| Formula | Case | Method | Remark | Result |
|---|---|---|---|---|
| bare W(100) | one impact of a neutral 15 eV He atom, incident along the normal, on a line that passes 1.16 Å from W at the top and 1.63 Å from W at the top, slab at 0 K | r2SCAN molecular dynamics | one trajectory, not a mean | total kinetic energy of the atoms remaining at the end of the 145 fs trajectory 2.07 eV; net potential energy gained by the end of the 145 fs simulation 2.98 eV; energy transferred to the surrounding solid, modelled by damping, over the full 145 fs trajectory 0.42 eV |
| bare silicon (100) with p(2×2) dimer buckling | one impact of a neutral 35 eV Ar atom, incident along the normal, on a line that passes 1.79 Å from Si at the top and 0.84 Å from Si 1.4 Å below the top, slab at 0 K | r2SCAN molecular dynamics | one trajectory, not a mean | total kinetic energy of the atoms remaining at the end of the 517 fs trajectory 7.76 eV; net potential energy gained by the end of the 517 fs simulation 13.47 eV; energy transferred to the surrounding solid, modelled by damping, over the full 517 fs trajectory 12.17 eV |
| pristine platinum (111) surface | one impact of a neutral 4 eV Xe atom, incidence angle 45° from the surface normal, impact parameters 0.88 and 1.29 Å to two top-layer Pt atoms, slab at 0 K | r2SCAN molecular dynamics | one trajectory, not a mean | total kinetic energy of the atoms remaining at the end of the 437 fs trajectory 0.66 eV; net potential energy gained by the end of the 437 fs simulation 0.82 eV; energy transferred to the surrounding solid, modelled by damping, over the full 437 fs trajectory 0.41 eV |
| graphite (0001) substrate | one impact of a neutral 5 eV Ar atom, incidence angle 45° from the surface normal, impact parameters 1.47 and 0.92 Å to two top-layer C atoms, slab at 0 K | r2SCAN molecular dynamics | the total energy wasn't well conserved; one trajectory, not a mean | total kinetic energy of the atoms remaining at the end of the 218 fs trajectory 1.32 eV; net potential energy gained by the end of the 218 fs simulation 0.62 eV; energy transferred to the surrounding solid, modelled by damping, over the full 218 fs trajectory 0.49 eV |